Computed values

crystal & space group & system & functional & E$_{form}$ [eV] \\
\hline
InGa$_3$As$_4$ & No. 156 & neutral V$_\text{In}$ center, 32-atom cell, from the pure elements & PET-MAD-S 1.6 (machine-learned potential) & 3.1 \\